Simulation summary

Compound  Symmetry  System  Method  Remark  Result
hexagonal Ti5Ge3  #193  tungsten incorporated on the titanium sublattice (W_Ti) (8-fold site), substitution level 1/20  DFT-HSE06  -  substitution energy E_sub 1.06 eV
monoclinic In5Te6  #12  neutral tellurium vacancy (V_Te) (site 1 of 2), 33-atom simulation cell, In-rich chemical potentials  r²SCAN+SOC  doubtful: it includes the strain energy of another functional's geometry  ΔE_f 1.00 eV
KNO2  P21/c  (001) surface, 6.7 Å film  HSE12s  -  computed band-gap energy 5.11 eV
hexagonal HfZr5N6  #187  neutral zirconium vacancy (V_Zr) (site 3 of 3), 48-atom supercell, referenced to the pure elements  DFT-HSE06  doubtful: it includes the strain energy of another functional's geometry  ΔE_f 4.62 eV
spinel ZnGa2O4  Fd-3m  Au substituting for Ga, 12.5% Au  rSCAN  -  net magnetic moment of the simulation cell (spin only) 2 Bohr magnetons; max. atomic spin moment m_s 0.887 Bohr magnetons
orthorhombic Nb2MoVS8  #44  -  r²SCAN+D3(BJ)  -  length of lattice vector a 3.253 angstrom; unit-cell edge length b 24.25 angstrom; c-axis length 5.646 angstrom
rhombohedral Y2PtTe  #166  -  DFT-r2SCAN  -  volume per atom 27.1 A^3/atom
tetragonal SrInBi2  #123  neutral strontium interstitial (Sr_i), 32-atom supercell, referenced to the pure elements  DFT-r2SCAN  -  ΔE_f -0.91 eV
orthorhombic TiV2Mn  #71  (100) surface plane, 4.4-Å-thick slab  DFT-PBEsol  doubtful  average DOS within approximately ±0.2 eV of the Fermi level 1.143 states/eV per atom; spin polarization ratio near the Fermi energy -5.95 %; max. atomic spin moment m_s 3.157 Bohr magnetons
Hf2C  R-3m  (11-20) surface, 8.2 Å film  DFT-PBEsol  -  computed band-gap energy 0.00 eV
monoclinic La4SiAs2Se  #10  antimony incorporated on the silicon sublattice (Sb_Si), substitution level 1/4  DFT-HSE06  doubtful: it includes the strain energy of another functional's geometry  substitution energy E_sub -1.73 eV
Mo4S5Se2Te  -  2D slab  SOGGA  -  computed maximum bandgap in the neighbourhood of the Fermi energy 1.496 eV; computed ε(lowest unoccupied) − ε(highest occupied) 1.496 eV
tetragonal Cs2SnCl4Br2  #139  -  DFT-PBEsol  -  elastic stiffness constant C33 15.70 GPa; elastic stiffness constant C44 7.44 GPa; ν_VRH 0.263; polycrystalline longitudinal elastic wave velocity v_l 2.204 km/s; polycrystalline transverse sound velocity 1.249 km/s; elastic Debye temperature θ_D 129.8 K
rhombohedral La2SeF2Cl2  #166  -  r²SCAN+rVV10  -  m_e* 0.91 m0
CsRbNa4Ag6P4  P2/m  -  DFT-HSE06  -  enthalpy of formation -0.32 eV atom⁻¹
orthorhombic FeSO4  #62  neutral interstitial hydrogen (H_i), simulation box of 48 atoms  LC-ωPBE  doubtful  computed maximum bandgap in the neighbourhood of the Fermi energy 5.555 eV